We ran PET-OMat-S (machine-learned potential) on L12 Fe3Ga (space group Pm-3m) (+3% shear strain between [001] and [110]) and found that its lowest q = 0 optical phonon frequency ν_opt (minus sign if imaginary) is 181.0 cm-1.
We ran PET-OMAD-S (machine-learned potential) on GaAl5PAs5 (space group P3m1) (-2.4% biaxial strain in the (0001) plane) and found that its strain-induced change in total energy is 13.09 meV atom⁻¹ and its average in-plane stress (σ_xx + σ_yy)/2 (tensile > 0) is -4.068 GPa.
We ran HSE06 on BeZnSe2 (space group Pna2_1) (at 3 GPa) and found that its calculated minimum direct energy gap is 3.880 eV.
We ran PBEsol on Ba3TaNbO8 (space group R3m) and found that its m_e* is 0.43 m_e.
We ran DD-RSH-CAM on magnesium orthosilicate (space group P-3m1) (+3% biaxial strain in the (0001) plane, other dimensions held) and found that its calculated bandgap is 8.75 eV. As measured, unstrained Mg2SiO4 (forsterite, olivine, Pnma) has a band gap of 8.8 eV (approximate).
When Mg2CuAu4 (space group I4/mmm) is calculated with HSE06, the lowest q = 0 optical phonon frequency ν_opt (minus sign if imaginary) is 28.37 cm-1.
We ran LDA on RbNa2H3 (space group Immm) (on the lattice of CsNa2H3) and found that its calculated minimum direct energy gap is 2.895 eV.
We ran r2SCAN on CsLiSnBr4Cl2 (space group C2) (-3% biaxial strain in the (001) plane, other dimensions held) and found that its strain-induced change in total energy is 6.850 meV atom⁻¹ and its average in-plane stress (σ_xx + σ_yy)/2 (tensile > 0) is -1.099 GPa.
We ran r2SCAN on Co2Ni2Ga3Hg (space group Fmmm) and found that its formation enthalpy is -0.04 eV/atom.
When LiAg2Si (space group Fm-3m) (on the lattice of LiCu2Si) is calculated with PBEsol (remark: without LO-TO splitting), the maximum zone-center phonon frequency (no LO-TO splitting) is 513 cm-1.
When CsInS2 (space group C2/c) is calculated with r2SCAN, the total (electronic + ionic) dielectric constant is 8.2.
When CaAgI2Br (space group C2) is calculated with HSE06 (remark: without LO-TO splitting), the maximum zone-center phonon frequency (no LO-TO splitting) is 182 cm-1.
When inverse perovskite Ti3InN (+1.5% uniaxial strain along [001]) is calculated with SCAN, the strain-induced change in total energy is -1.784 meV atom⁻¹ and the stress along the uniaxial loading direction (positive for tension) is -1.635 GPa.
When Zr2Co2BiSb (space group P-4m2) (2 + 2 superlattice) is calculated with vdW-DF2, the calculated bandgap is 0.97 eV.
We ran PBEsol on Si4C3Ge (space group Pmm2) (+1% biaxial strain in the (001) plane) and found that its lowest q = 0 optical phonon frequency ν_opt (minus sign if imaginary) is 138.3 cm-1.
When GaAl2P2As (space group I-4m2) (+4.5% biaxial strain in the (001) plane) is calculated with GFN1-xTB (tight binding), the volume is 22.6 Å3/atom.